Computed values

With r2SCAN meta-GGA, we obtain for Be migration by the interstitial mechanism in MoSi2 in I4/mmm (remark: not checked against measurements; may not be converged with the cell's size) a transition-state solution energy of Be, highest saddle, vs. elemental bulk Be of 5.12 eV. Calculations on migration of the Cr interstitial in hexagonal zirconium diboride in P6/mmm with r2SCAN meta-GGA (remark: not checked against measurements; may not be converged with the cell's size) yield a transition-state solution energy of Cr, highest saddle, vs. elemental bulk Cr of 10.84 eV. Calculations on migration of the Ir interstitial in hexagonal hafnium diboride in P6/mmm with optB86b-vdW on r2SCAN geometries (remark: not checked against measurements; may not be converged with the cell's size) yield a transition-state solution energy of Ir, highest saddle, vs. elemental bulk Ir of 12.46 eV. Calculations on migration of the Os interstitial in hexagonal tantalum nitride in P-62m with optB86b-vdW on r2SCAN geometries (remark: not checked against measurements; may not be converged with the cell's size) yield a transition-state solution energy of Os, highest saddle, vs. elemental bulk Os of 11.12 eV.